1. AlB2P2As, (100) slab, film thickness ~9 Å, plane indexed on the ordered lattice, Sb replacing the outermost As atoms: hybrid DFT (HSE06) work function φ 4.79 eV
2. Rh-Pt compound RhPt3 [#221], (111) face, 6.7-Å-thick slab: DFT-PBEsol work function φ 5.69 eV
3. K2PdS2 [Immm], (100) surface, 5.4 Å film: DFT (LDA) (remark: doubtful) work function φ 3.06 eV
4. HfMoN (hafnium molybdenum nitride) [#129], (110) face, 9.0-Å-thick slab: hybrid DFT (HSE06) work function φ 3.64 eV
5. Ir-Co compound IrCo5 [#8], (010) face, 6.4-Å-thick slab: hybrid DFT (HSE06) work function φ 4.37 eV
6. Ta-Pd compound TaPd3 [#59], (001) face, 4.8-Å-thick slab: r²SCAN+SOC work function φ 4.91 eV
7. NbMo2SSe5, neutral S antisite on the Se site (site 2 of 5) in a sheet, calculated in a cell of 27 atoms: HSE12 work function φ 5.73 eV
8. ZrTi2Se6 (zirconium titanium selenide) [#12], atomically thin sheet, 1L: DFT (LDA) (remark: doubtful) work function φ 5.56 eV
9. W5As4 (tungsten arsenide) [#87], (110) face, 6.8-Å-thick slab: hybrid DFT (HSE06) work function φ 4.15 eV
10. RuIrO4 (ruthenium iridium oxide) [#109], (110) face, 11.2-Å-thick slab: r²SCAN+rVV10 work function φ 5.93 eV
11. CsF2 (cesium fluoride), (001) slab, thickness ≈ 11 Å, Br substituted for the outermost F: DFT (LDA) work function φ 5.96 eV
12. NbRu3Ge2 (niobium ruthenium germanide) [#123], (110) face, 8.5-Å-thick slab: rev-vdW-DF2 work function φ 4.69 eV
13. Ca-Mg-Al compound Ca6Mg5Al [#71], (100) face, 8.2-Å-thick slab: PBEsol+D3(BJ) work function φ 3.20 eV
14. Hf-Zr-Mo compound HfZrMo [#107], (100) face, 6.7-Å-thick slab: hybrid DFT (HSE06) (remark: doubtful: the cells may differ in a second way, such as a distortion that only some of them made, so their differences needn't come from the stated change) work function φ 3.30 eV
15. VSnSSe3 [Pm], sheet, 2 layers: r²SCAN+D3(BJ) (remark: doubtful) work function φ 5.83 eV
16. Sc3Se2S [#71], (001) face, 22.8-Å-thick slab: DFT-PBEsol work function φ 3.24 eV
17. Ni-Zn-Al compound Ni4ZnAl [#12], (100) face, 3.8-Å-thick slab: DFT (r2SCAN) work function φ 4.29 eV
18. Co-Pt-Cu compound Co4Pt5Cu [#123], (110) face, 7.6-Å-thick slab: r²SCAN+rVV10 work function φ 5.15 eV
19. Ag2TcBr6, Zn substituting for Ag in a sheet, 1 in 8: hybrid DFT (HSE06) (remark: doubtful: the cells may differ in a second way, such as a distortion that only some of them made, so their differences needn't come from the stated change) work function φ 6.41 eV
20. Y3MnAl3Ge2 [P-62m], (10-10) surface, 17.9 Å film: DFT (r2SCAN) (remark: not the ground state) work function φ 2.95 eV
21. La3NPBi [#11], (010) face, 6.5-Å-thick slab: optPBE-vdW work function φ 2.77 eV
22. Hf2GaC (hafnium gallium carbide) [#166], (11-20) face, 6.5-Å-thick slab: hybrid DFT (HSE06) work function φ 3.26 eV
23. HfNb2MoC4 (hafnium niobium molybdenum carbide) [#12], (010) face, 4.7-Å-thick slab: DFT (r2SCAN) work function φ 3.94 eV
24. Y-Au-Ga compound YAu2Ga2 [#129], (100) face, 6.4-Å-thick slab: MS1 work function φ 4.29 eV